First-principles data

DFT (r2SCAN) predicts that an I substitutional on C in 3C-SiC has a Bader charge of the I atom in charge state +3 of -0.82 e, a Bader charge of the I atom in charge state +2 of -0.81 e and a Bader charge of the I atom in charge state +1 of -0.77 e. HSE06 on r2SCAN geometries gives a Ga atom (bonded to 4 O; 3.97 Å from the defect) at an O vacancy holding two H (charge 0; as two H on metals; the missing O was bonded to 1 In and 2 Ga; nearest metals Ga at 1.9 Å, Ga at 2.0 Å, In at 2.2 Å, In at 3.2 Å and Ga at 3.2 Å) in a-In-Ga-O (cation ratio In:Ga = 1:1) (remark: such values missed their lab check; a learned potential made the glass; the sign means little, as η is near 1) a ⁷¹Ga quadrupolar coupling constant C_Q of 29.3 MHz.